compound & system & method & remark & segregation energy of Ga from the film's middle, negative if favorable [eV per Ga] \\
\hline
substrate-free film of 7 cation layers cut parallel to (0001) from a wurtzite-type ZnO crystal (P63mc) & 2×2 cell, with 2 × (OH⁻ added on the positive face and H⁺ added on the negative face), doped with 1 Ga for Zn and 1 N for O per 36 Å² cell, dopants in the outermost cation layer at the polarization's negative face & r2SCAN on r2SCAN+rVV10 geometries & the same calculation in r2SCAN+rVV10 missed its lab check & -1.285 \\
freestanding ZrO$_{2}$ membrane with (101) faces and 6 cation layers, derived from the tetragonal P42/nmc polymorph & orientation given for a 3.6 × 3.6 × 5.2 Å bulk cell, uncapped, gallium doping in the outermost cation plane, 2 Ga in place of Zr with 1 oxygen vacancy per 45 Å² cell & r2SCAN on r2SCAN+rVV10 geometries & the same calculation in r2SCAN+rVV10 missed its lab check; the doped film is only metastable with the dopants in the middle & -0.640 \\